Computed values

[PET-OMAD, Reuss's bound at 300 K (on a structure that the potential relaxed and DFT didn't)] Hf-Ti-W compound HfTi₂W₅ in I4/mmm: MLIP-predicted bulk modulus (Reuss average) at 300 K = 200 GPa
[PET-OMAD, Reuss's bound at 300 K (on a structure that the potential relaxed and DFT didn't)] CuPt-ordered InSb₀.₅As₀.₅: MLIP-predicted bulk modulus (Reuss average) at 300 K = 45 GPa